compound  theory  remark  electronic reaction energy [eV]  reaction free energy with each gas at 1 bar (200 °C) [eV]  reaction free energy with each gas at 1 bar (300 °C) [eV]  reaction free energy with each gas at 1 bar (400 °C) [eV]
reaction MoO2Cl2(g) + 3 SiH4(g) → Mo(s) + SiCl2(g) + 2 SiH3OH(g) + 2 H2(g)  RPBE//rev-vdW-DF2  this method missed its lab check, putting depositions too far uphill  -0.34  -0.96  -1.11  -1.27
reaction RuF₅(g) + 5/2 CH₃CH(CH₃)OH(g) → Ru(s) + 5/2 CH₃C(CH₃)O(g) + 5 HF(g), per Ru atom deposited  optB88-vdW//rev-vdW-DF2  this method missed its lab check, putting depositions too far uphill  -2.29  -5.31  -5.88  -6.45